Calculated properties

1. breakup of surface-bound SiH3Cl into surface-bound SiH2Cl and H fragments on (021)-oriented, Si-terminated C49 TiSi2 (crystal axes chosen so that a < c < b): rev-vdW-DF2 (remark: not checked against measurements) ΔE_rxn (species adsorbed separately) -0.99 eV